one-shot HSE06 on r²SCAN+rVV10 orbitals and geometries predicts that a free-standing wurtzite (P6_3mc) ZnO(0001) slab with 7 cation layers (2×2 cell, with 2 × (OH⁻ added on the positive face and H⁺ added on the negative face), doped with 2 N for O and 1 O vacancy per 36 Å² cell, dopants in the outermost cation layer at the polarization's positive face) (remark: not checked against measurements; sensitive to the arrangement of H; the k-mesh can miss a band edge) has an ionisation energy (polarization's positive face) of 5.11 eV, an ionisation energy (polarization's negative face) of 4.92 eV, an electron affinity (polarization's positive face) of 3.31 eV, an electron affinity (polarization's negative face) of 3.12 eV and a calculated band gap (counting any surface states) of 1.80 eV.
HSE predicts that a Pd_Zn center in orthorhombic MgZnO₂ (Pmc2₁, No. 26) (an ordered alloy, with the pure elements as reservoirs) (remark: a hybrid suits this metal reservoir poorly; not checked against measurements) has a formation energy with Fermi level in mid gap of 4.09 eV, a most stable charge with Fermi level in mid gap of 0.00 e, a formation energy with Fermi level at valence band top (charge +2) of 2.06 eV, a formation energy with Fermi level at valence band top (charge +1) of 2.55 eV, a formation energy with Fermi level at valence band top (charge 0) of 4.09 eV and a formation energy with Fermi level at valence band top (charge -1) of 7.15 eV.
TASK on r²SCAN geometries gives Ce-substituted α-Ga₂O₃ (R-3c) ([Ce] = 1.3×10²¹ cm⁻³, 3.12% of Ga sites) (periodic array of neutral dopants, at the undoped r2SCAN lattice, no spin-orbit coupling) (remark: the same calculation in HSE06 missed its lab check; dopant states pin the Fermi level, so the carrier count is an estimate) a Fermi level above the valence band edge of 5.064 eV.
r²SCAN+rVV10 predicts that tetragonal (P42/nmc) Hf0.5Zr0.5O2 with Se on 1.56% of the anion sites (stress-free, one quasi-random Hf16Zr16O63Se cell) (remark: the tetragonal cell is distorted, and is tetragonal only on average) has a mean Bader charge of Hf of 2.72 e, a mean Bader charge of Zr of 2.69 e, a mean Bader charge of O of -1.36 e and a mean Bader charge of Se of -1.07 e.
ωB97M-V//r²SCAN+rVV10 gives the reaction P2(g) → P2* (adsorption of a growth species) on bare InAs(110) surface (1.57 nm² cell) (remark: not checked against measurements) an adsorption energy (negative if bound) of -0.48 eV.
LAK on r²SCAN geometries gives an O atom (bonded to 2 In and 2 Zn at 1.92 to 2.31 Å) in amorphous phase of In-Ga-Zn-O with 5:1:6 cation stoichiometry (defect-free, quenched sample 7) (remark: such values missed their lab check; a learned potential made the glass) a quadrupole coupling C_Q of ¹⁷O of 2.50 MHz.
HSE gives N/Cl anion-codoped Pca21 ZrO₂, N on 1.56% and Cl on 1.56% of the anion sublattice (stress-free, Zr32O62NCl cell, single domain, axis 1 the long one and 3 along the polarization as counted from fluorite) (remark: not checked against measurements) an elastic constant C11 of 340 GPa, an elastic constant C22 of 390 GPa, an elastic constant C33 of 384 GPa, an elastic constant C23 of 125 GPa, an elastic constant C13 of 91 GPa and an elastic constant C12 of 128 GPa.
r²SCAN predicts that the P_Ge-Al_Ge complex in α-quartz GeO₂ (P3₁21, No. 152) (charge 0, C1 symmetry, local vibrational mode: the 8th highest of 12, in a phonon gap) (remark: its lab check passed, but had no case like this) has a harmonic wavenumber of 417 cm-1 and a harmonic wavenumber (¹⁸O in place of ¹⁶O at an O 1.55 Å from the defect's P) of 410 cm-1.